formula & symmetry & case & functional & result \\
\hline
Hf$_{2}$CdZnMg$_{2}$O$_{8}$ & Imm2, #44 & - & HSE06+BSE & 589 nm refractive index with excitonic contributions included 1.996 \\
IrTiCu6 & P4/mmm & - & DFT-PBEsol & bulk modulus B 181 GPa \\
Ta3V2W & Cmmm & on the lattice of Ta3Nb2W & PBEsol+DMFT & max. long-lived d moment (PM state) 0.706 Bohr magnetons; max. instantaneous d moment 2.011 Bohr magnetons; quasiparticle mass enhancement 1.402 \\
Ir$_{2}$NbHfCa & I$\bar{4}$m2, #119 & - & PET-OMat-S (machine-learned potential) & V/N 22 Å³/atom \\